Simulation summary

Q: What does r²SCAN give for BeCdO2 [#33] (temp. 300 K)?
A: The median mean free path (MFP) of heat-conducting phonons is 77 nm, the median velocity of the phonons responsible for heat conduction is 2.5 km/s and the median heat-carrier lifetime is 23 ps.

Q: What does r²SCAN give for AsPRu [#10] (temp. 600 K)?
A: The median mean free path (MFP) of heat-conducting phonons is 29 nm, the median velocity of the phonons responsible for heat conduction is 3.4 km/s and the median heat-carrier lifetime is 8.0 ps.

Q: What does r2SCAN+U give for AlF5Mn [#15] (temp. 300 K)?
A: The median mean free path (MFP) of heat-conducting phonons is 1.8 nm, the median velocity of the phonons responsible for heat conduction is 2.8 km/s and the median heat-carrier lifetime is 0.68 ps.

Task: estimate the r²SCAN result for AlO8RuSr4 [#65] (temp. 300 K).
Answer: median mean free path (MFP) of heat-conducting phonons 43 nm, median velocity of the phonons responsible for heat conduction 3.5 km/s and median heat-carrier lifetime 12 ps

Task: estimate the r²SCAN result for CuGaSTe [#9] (temp. 600 K).
Answer: median mean free path (MFP) of heat-conducting phonons 69 nm, median velocity of the phonons responsible for heat conduction 2.3 km/s and median heat-carrier lifetime 29 ps

Task: estimate the r2SCAN+U result for NiO3Sn [#161] (temp. 300 K).
Answer: median mean free path (MFP) of heat-conducting phonons 130 nm, median velocity of the phonons responsible for heat conduction 3.4 km/s and median heat-carrier lifetime 29 ps

Task: estimate the r²SCAN result for PbAs2O4 [P21/c] (at 300 K).
Answer: median mean free path (MFP) of heat-conducting phonons 17 nm, median velocity of the phonons responsible for heat conduction 1.3 km/s and median heat-carrier lifetime 14 ps

Q: What does r²SCAN give for N5NbSr5 [#57] (temp. 300 K)?
A: The median mean free path (MFP) of heat-conducting phonons is 29 nm, the median velocity of the phonons responsible for heat conduction is 2.6 km/s and the median heat-carrier lifetime is 11 ps.

Q: What does r2SCAN+rVV10 give for BiClTe [#186] (temp. 300 K)?
A: The median mean free path (MFP) of heat-conducting phonons is 25 nm, the median velocity of the phonons responsible for heat conduction is 1.4 km/s and the median heat-carrier lifetime is 18 ps.

Task: estimate the r2SCAN+rVV10 result for Bi2Te2S [R3m] (at 300 K).
Answer: median mean free path (MFP) of heat-conducting phonons 19 nm, median velocity of the phonons responsible for heat conduction 1.3 km/s and median heat-carrier lifetime 14 ps

Q: What does r²SCAN give for AgO8P2Ru [#12] (temp. 600 K)?
A: The median mean free path (MFP) of heat-conducting phonons is 2.0 nm, the median velocity of the phonons responsible for heat conduction is 2.6 km/s and the median heat-carrier lifetime is 0.73 ps.

Task: estimate the r2SCAN+U result for BaCo3O14P4 [#14] (temp. 600 K).
Answer: median mean free path (MFP) of heat-conducting phonons 14 nm, median velocity of the phonons responsible for heat conduction 2.9 km/s and median heat-carrier lifetime 4.3 ps

Task: estimate the r²SCAN result for Gd2O7Si2 [#92] (temp. 600 K).
Answer: median mean free path (MFP) of heat-conducting phonons 19 nm, median velocity of the phonons responsible for heat conduction 2.6 km/s and median heat-carrier lifetime 5.9 ps

Task: estimate the r²SCAN result for NaSr3Gd(PO4)3F [P-3] (at 600 K).
Answer: median mean free path (MFP) of heat-conducting phonons 6.1 nm, median velocity of the phonons responsible for heat conduction 2.6 km/s and median heat-carrier lifetime 2.0 ps

Task: estimate the r2SCAN+rVV10 result for AlOCl [Pmmn] (at 300 K).
Answer: median mean free path (MFP) of heat-conducting phonons 99 nm, median velocity of the phonons responsible for heat conduction 4.6 km/s and median heat-carrier lifetime 23 ps

Q: What does r2SCAN+U give for Ni2O6PdTi [#146] (temp. 600 K)?
A: The median mean free path (MFP) of heat-conducting phonons is 28 nm, the median velocity of the phonons responsible for heat conduction is 3.7 km/s and the median heat-carrier lifetime is 6.4 ps.

Task: estimate the r2SCAN+rVV10 result for HfP2S6 [#146] (temp. 300 K).
Answer: median mean free path (MFP) of heat-conducting phonons 71 nm, median velocity of the phonons responsible for heat conduction 2.3 km/s and median heat-carrier lifetime 25 ps

Q: What does r2SCAN+rVV10 give for OSbSe [#5] (temp. 600 K)?
A: The median mean free path (MFP) of heat-conducting phonons is 5.4 nm, the median velocity of the phonons responsible for heat conduction is 1.7 km/s and the median heat-carrier lifetime is 3.1 ps.

Q: What does r2SCAN+rVV10 give for LaAlTe3 [C2/m] (at 600 K)?
A: The median mean free path (MFP) of heat-conducting phonons is 13 nm, the median velocity of the phonons responsible for heat conduction is 1.7 km/s and the median heat-carrier lifetime is 6.3 ps.

Q: What does r²SCAN give for BaO6TeTi [#149] (temp. 300 K)?
A: The median mean free path (MFP) of heat-conducting phonons is 24 nm, the median velocity of the phonons responsible for heat conduction is 2.8 km/s and the median heat-carrier lifetime is 9.7 ps.

Q: What does r2SCAN+U give for LaO8P2V [#5] (temp. 300 K)?
A: The median mean free path (MFP) of heat-conducting phonons is 12 nm, the median velocity of the phonons responsible for heat conduction is 3.0 km/s and the median heat-carrier lifetime is 4.3 ps.

Task: estimate the r2SCAN+rVV10 result for P3ScSr3 [#62] (temp. 300 K).
Answer: median mean free path (MFP) of heat-conducting phonons 23 nm, median velocity of the phonons responsible for heat conduction 2.3 km/s and median heat-carrier lifetime 9.6 ps

Task: estimate the r2SCAN+rVV10 result for AlLaTe2 [#6] (temp. 300 K).
Answer: median mean free path (MFP) of heat-conducting phonons 32 nm, median velocity of the phonons responsible for heat conduction 2.0 km/s and median heat-carrier lifetime 15 ps

Q: What does r2SCAN+rVV10 give for AsGa [#136] (temp. 600 K)?
A: The median mean free path (MFP) of heat-conducting phonons is 45 nm, the median velocity of the phonons responsible for heat conduction is 2.5 km/s and the median heat-carrier lifetime is 16 ps.

Q: What does r²SCAN give for BeS2Zn [#33] (temp. 600 K)?
A: The median mean free path (MFP) of heat-conducting phonons is 110 nm, the median velocity of the phonons responsible for heat conduction is 3.4 km/s and the median heat-carrier lifetime is 29 ps.

Q: What does r2SCAN+U give for CaMoO6Sb [#15] (temp. 600 K)?
A: The median mean free path (MFP) of heat-conducting phonons is 7.7 nm, the median velocity of the phonons responsible for heat conduction is 2.8 km/s and the median heat-carrier lifetime is 2.5 ps.

Task: estimate the r2SCAN+U result for FeO8Rh3Zn2 [#166] (temp. 300 K).
Answer: median mean free path (MFP) of heat-conducting phonons 160 nm, median velocity of the phonons responsible for heat conduction 3.1 km/s and median heat-carrier lifetime 43 ps

Task: estimate the r²SCAN result for BaNbO6Sb [#163] (temp. 300 K).
Answer: median mean free path (MFP) of heat-conducting phonons 15 nm, median velocity of the phonons responsible for heat conduction 2.6 km/s and median heat-carrier lifetime 6.4 ps

Task: estimate the r2SCAN+U result for CrO9P3 [#14] (temp. 300 K).
Answer: median mean free path (MFP) of heat-conducting phonons 11 nm, median velocity of the phonons responsible for heat conduction 2.7 km/s and median heat-carrier lifetime 4.0 ps

Q: What does r2SCAN+rVV10 give for Pb2HgO2I2 [C2/m] (at 300 K)?
A: The median mean free path (MFP) of heat-conducting phonons is 9.9 nm, the median velocity of the phonons responsible for heat conduction is 1.2 km/s and the median heat-carrier lifetime is 8.5 ps.

Q: What does r²SCAN give for LiLa(CN2)2 [P21/m] (at 600 K)?
A: The median mean free path (MFP) of heat-conducting phonons is 6.7 nm, the median velocity of the phonons responsible for heat conduction is 2.8 km/s and the median heat-carrier lifetime is 2.3 ps.

Q: What does r2SCAN+U give for MnO4P [#15] (temp. 600 K)?
A: The median mean free path (MFP) of heat-conducting phonons is 17 nm, the median velocity of the phonons responsible for heat conduction is 3.8 km/s and the median heat-carrier lifetime is 4.1 ps.